First-principles data

| formula | space group | case | theory | density of states within about 0.2 eV of the Fermi energy [states/eV per atom] | DOS spin polarization near E_F [%] | largest atomic spin magnetic moment [μB] | E(ε) − E(0) [meV/atom] | mean in-plane normal stress in the tension-positive convention [GPa] | measured |
|---|---|---|---|---|---|---|---|---|---|
| cubic perovskite strontium cobaltate | #221 | biaxially strained by -3% in the (001) plane | PBEsol | 0.626 | -74.01 | 1.799 | 13.93 | -7.830 | unstrained SrCoO3 (cubic perovskite, Pm-3m): ordered moment 2.1 μB (polycrystal, for Co, electrochemical synthesis) |